vacuum-separated HfO2 (001) slab containing 6 cation layers and constructed from the monoclinic structure (space group P21/c), exchange of one O for 2 F on both faces, 2 per face per 26 Å² cell by r2SCAN+rVV10 (remark: not checked against measurements) -> mean bond length in cation layer 1 (counted from the surface, mean of both faces) 2.074 Å, mean bond length in cation layer 2 (counted from the surface, mean of both faces) 2.128 Å, mean bond length in cation layer 3 (counted from the surface, mean of both faces) 2.126 Å